Calculated properties

Calculations on Hf16Mo16C33 (space group R3m) (no spin) with DFT (r2SCAN) yield a volume of 11 Å³ per atom.

Calculations on 1T-VSe₂ (space group P3̄m1, #164) with r2SCAN+rVV10 yield a volume of 21 Å³ per atom.